Computed values

[HSE06] Cl4 K2 Ni1 (#139): calculated E_gap = 2.99 eV